DFT results

hydrogen interstitial near the heterointerface of an amorphous Al<sub>2</sub>O<sub>3</sub> film on amorphous Si<sub>3</sub>N<sub>4</sub>, 4.6 Å into the amorphous Al2O3 from interface 1, bonded to 1 O at charge +1, bonded to 1 Al at charge -1 / HSE06 (remark: one site in one model; the H stays a proton, with its electrons on the stack's own atoms; this method missed its lab check) / one third of the trace of the 27Al hyperfine tensor A, atom with the most spin, charge state 0 821.1 MHz